Computed values

GaN (gallium nitride), Mn_Ga–Fᵢ, charge +2, spin 1/2, about Cs symmetry, nucleus: Ga with 4 N at 1.90 to 2.03 Å, 3.51 Å from the atom with the most spin / PBEsol on HSE06 geometries (remark: may be spin-contaminated; the isotropic part lacks core polarization) / isotropic ⁶⁹Ga hyperfine coupling a 9.76 MHz / axial ⁶⁹Ga hyperfine coupling b (A∥ = a + 2b) -1.01 MHz
bare (0001)-oriented ruthenium surface, O atom (bonded to C; one of 3 alike) of intact adsorbed Cr(CO)6, coverage 0.99 per nm² / RPBE ΔSCF on r2SCAN+rVV10 geometries (remark: its lab check passed, but had no case like this; at best metastable, as a reacted form is lower; a charge-transfer final state, so the main line may lie higher) / core-level O 1s binding energy (from the Fermi level, calibrated to one measured line) 532.71 eV